{"formula": "α-cristobalite SiO2(101) with 4.9 single silanols per nm²", "case": "band of the C-C stretch of CH3 bonded to C (mixed with the rock of CH3 bonded to C; the higher in wavenumber of 2 such; 2 modes per cell) at the reacting site after the step O-SiMe3* + [AlMe2(OiPr)]2 → O-Al2Me3(OiPr)2* + SiMe4 (earlier: SiMe3(NMe2) binds at O-H and loses NMe2 as HNMe2), 1.6 nm² cell", "xc": "r2SCAN+rVV10", "remark": "such values missed their lab check in r2SCAN+rVV10; the product may have lower forms", "ω_harm (lowest mode of the band) [cm^-1]": 1159, "upper end of the band's harmonic frequency range [cm^-1]": 1167, "harmonic infrared absorption frequency for surface-normal polarisation [cm^-1]": 1160, "harmonic wavenumber ν̃ probed by an in-plane electric field [cm^-1]": 1165}